Calculated properties

We ran isotropic Eliashberg theory in r²SCAN on Nb2Si (space group I4/mcm) and found that its superconducting transition temperature from isotropic Eliashberg theory is 0.3 K.
We ran isotropic Eliashberg theory in r²SCAN on rock salt TmP and found that its superconducting transition temperature from isotropic Eliashberg theory is 0.0 K.
When the Zr-Cu-Zn compound ZrCu2Zn (space group Fm-3m) is calculated with isotropic Eliashberg theory in r²SCAN, the superconducting transition temperature from isotropic Eliashberg theory is 0.0 K.
When Pb2La4Cl3 (space group P-3m1) is calculated with isotropic Eliashberg theory in r²SCAN, the superconducting transition temperature from isotropic Eliashberg theory is 0.4 K.
When strontium copper germanide (Sr3Cu4Ge4) (space group Immm) is calculated with isotropic Eliashberg theory in r²SCAN, the superconducting transition temperature from isotropic Eliashberg theory is 0.3 K.
When CuAl2-type NiZr2 (spin-orbit: if heavy) is calculated with isotropic Eliashberg theory in r²SCAN, the superconducting transition temperature from isotropic Eliashberg theory is 4.8 K. When it is measured, the superconducting temperature is 1.52 K.
When GaTi2N MAX phase is calculated with isotropic Eliashberg theory in r²SCAN, the superconducting transition temperature from isotropic Eliashberg theory is 0.0 K.
When titanium indium nitride (Ti2InN) (space group P63/mmc) (spin-orbit: if heavy) is calculated with isotropic Eliashberg theory in r²SCAN, the superconducting transition temperature from isotropic Eliashberg theory is 1.1 K. In the lab, Ti2InN (P63/mmc) shows a superconducting temperature of 7.3 K (Cr2AlC type, polycrystal, resistivity).
We ran isotropic Eliashberg theory in r²SCAN on SmAuAs2 (space group Pnma) and found that its superconducting transition temperature from isotropic Eliashberg theory is 0.0 K.
We ran isotropic Eliashberg theory in PBEsol on ordered Zr0.5Ti0.5N (space group R-3m) and found that its superconducting transition temperature from isotropic Eliashberg theory is 8.5 K.
We ran isotropic Eliashberg theory in r²SCAN on the Sm-Zn compound SmZn2 (space group Imma) and found that its superconducting transition temperature from isotropic Eliashberg theory is 3.0 K.
When β-V2N is calculated with isotropic Eliashberg theory in r²SCAN, the superconducting transition temperature from isotropic Eliashberg theory is 1.1 K.
When hcp Cd is calculated with isotropic Eliashberg theory in PBEsol (remark: relaxed again to a c axis 6% shorter than its try's), the superconducting transition temperature from isotropic Eliashberg theory is 0.2 K. Experimentally, Cd (P63/mmc) has a superconducting temperature of 0.52 K (hexagonal).
When La4Ge2Cl3 (space group P-3m1) is calculated with isotropic Eliashberg theory in r²SCAN, the superconducting transition temperature from isotropic Eliashberg theory is 0.0 K.
We ran isotropic Eliashberg theory in r²SCAN on titanium molybdenum boride (TiMoB) (space group Cmcm) and found that its superconducting transition temperature from isotropic Eliashberg theory is 0.0 K.
When Mn5Si3-type Zr5Si3 (space group P63/mcm) is calculated with isotropic Eliashberg theory in r²SCAN, the superconducting transition temperature from isotropic Eliashberg theory is 0.0 K.